First-principles data

formula, symmetry, case, functional, remark, effective mass of electrons [m_0], expt.
hexagonal ordered Na₀.₅Li₀.₅Se, P6̄m2, -, GGA-PBEsol, doubtful: the gap is so narrow that the bands may be inverted, 0.19, -
orthorhombic Cl2 Cs1 In1, Cmcm, -, GGA-PBE, -, 0.88, -
Na2TaNbO6, R3, +2% biaxial strain in the (0001) plane, LDA, doubtful, 2.87, -
trigonal Al2 Ga1 In9 Se9 Te3, P31m, -, PBE+D3(BJ), -, 0.09, -
SnGeSSe3, P3m1, -, GLLB-SC, -, 0.37, -
tetragonal In2 N7 Sc5, I4/mmm, -1% (110) biaxial strain, r²SCAN, -, 0.29, -
BaSrHf2O6, P4/mmm, "+1.6% biaxial strain in the (001) plane, other dimensions held", GGA-PBE, -, 0.50, -
monoclinic ordered Sc₀.₂₅Ga₀.₂₅Al₀.₅N, Cm, under an applied pressure of 7.5 GPa, GGA-PBEsol, -, 0.30, -
GaSe, C2/m, -, PBEsol+D3(BJ), -, 0.27, "GaSe (phase not stated): electron mass = 0.17 m_e (in the basal plane, direct-gap conduction band minimum)"
MgTiO3, Pm-3m, -, r²SCAN, -, 0.52, -
monoclinic In₂Ge₂O₇, -, -, revPBE, -, 0.21, -
Li2TaNbO6, R3, +4.5% uniaxial strain along [1-100], GGA-PBE, -, 0.84, -